- LaYbH2O4 [Pm]: DFT-r2SCAN (remark: 4f levels left out) median ħω of optical transitions 10.26 eV
- Na2PbI4 [P2/m]: DFT-PBEsol energy relative to the Cmmm ordering 39.59 meV/atom